First-principles data

CrCoIr2 (Pmm2) by r²SCAN -> Re(ε) at 633 nm -5.2, imaginary permittivity ε″ at 633 nm 44
NaCl-type gadolinium monophosphide by r²SCAN -> Re(ε) at 633 nm 7.6, imaginary permittivity ε″ at 633 nm 10
Cu5Al (P-62m) by r²SCAN -> Re(ε) at 633 nm -20, imaginary permittivity ε″ at 633 nm 9.4
LaSc2Pd (P4/mmm) by r²SCAN -> Re(ε) at 633 nm -5.9, imaginary permittivity ε″ at 633 nm 20
Ba2SrIn2Sb4 (C2/m) by r²SCAN+rVV10 -> Re(ε) at 633 nm 14, imaginary permittivity ε″ at 633 nm 9.8
V6Mo5As (Immm) by r²SCAN -> Re(ε) at 633 nm 1.7, imaginary permittivity ε″ at 633 nm 34
CaYRhAg (P4mm) by r²SCAN -> Re(ε) at 633 nm -7.4, imaginary permittivity ε″ at 633 nm 11
Zr2MoPt (P4/mmm) by r²SCAN -> Re(ε) at 633 nm 3.6, imaginary permittivity ε″ at 633 nm 26
LaCu3Au2 (P6/mmm) by r²SCAN -> Re(ε) at 633 nm -4.7, imaginary permittivity ε″ at 633 nm 9.4
Y4SiCSb (Cmcm) by r²SCAN -> Re(ε) at 633 nm 7.9, imaginary permittivity ε″ at 633 nm 12
Fe2AlSi (P4/mmm) by r²SCAN -> Re(ε) at 633 nm 8.5, imaginary permittivity ε″ at 633 nm 17
NdSb2 (Cmce) by r²SCAN+rVV10 -> Re(ε) at 633 nm 2.9, imaginary permittivity ε″ at 633 nm 11